Computed values

compound	space group	system	method	remark	result
orthorhombic germania (GeO2)	Ama2, no. 40	hole carriers	HSE06 + spin-orbit coupling	The holes are so heavy that they may hop rather than move in bands, which the calculation assumes	peak thermoelectric power factor per relaxation time at 300 K 9.4 ×10¹⁰ W/(m K² s); peak thermoelectric power factor per relaxation time at 600 K 11 ×10¹⁰ W/(m K² s); peak thermoelectric power factor per relaxation time at 900 K 10 ×10¹⁰ W/(m K² s)
rhombohedral MoMg3O6	R3, no. 146	-	r2SCAN	-	effective mass of the electron polaron 9.2 mₑ